{"compound": "Ge₂BiSbTe₅", "space_group": "P1, #1", "system": "P1 ordered phase, 67% dissimilar pairs", "method": "SevenNet-l3i5 (machine-learned potential)", "bulk modulus [GPa]": 23}
{"compound": "BiGaS₂Te", "space_group": "Imm2, #44", "method": "LDA", "remark": "doubtful: it includes the strain energy of another functional's geometry", "energy of formation [eV/atom]": -0.3}
{"compound": "AgSn₃", "space_group": "Pm3̄m, #221", "method": "PBEsol", "remark": "doubtful", "density of states within about 0.2 eV of the Fermi level [states/eV per atom]": 0.383}
{"compound": "WMoTe₄", "space_group": "P6̄m2, #187", "system": "(0001) biaxial strain, ε∥ = -2.25%, ε⊥ = 0", "method": "GLLB-SC", "hole mass (harmonic mean over directions) [m_e]": 0.516}